Compound, Space group, Method, Remark, Result
tetragonal Ga2NP, P-4m2, PBEsol+D4, doubtful, ε(0) 14
rhombohedral ordered In0.6Al0.4P0.4Sb0.6, R3m, r2SCAN, -, volume per atom 29 Å^3/atom